First-principles data

## pair of bare Mo(110) and, as its reference, amorphous TiO2 with 4.1 OH/nm², initial uptake of MoCl5 after the inhibitor butylphosphonic acid (100 Pa; a layer with a one-molecule gap in each cell wherever it stays), gas-phase precursor at a pressure of 10 Pa
transition-state theory on rev-vdW-DF2//r2SCAN+rVV10 (no better than guessing on published processes) results
remark: this method missed its lab check on sticking probabilities; first steps on ideal surfaces, not a film's selectivity; one patch of a glass that a learned potential made; the limits are for a further step that takes 1 s or no time; this approach missed its lab check on selectivity
lower limit of log10 of the uptake rate on Mo(110) over that on TiO2 (250 °C): -4.3
upper limit of log10 of the uptake rate on Mo(110) over that on TiO2 (250 °C): 0.9